Calculated properties

At the rMS-RPBEl level, orthorhombic BaSbAs (space group Amm2) (pressurized to 3 GPa) shows a volume of 30.7 Å³ per atom.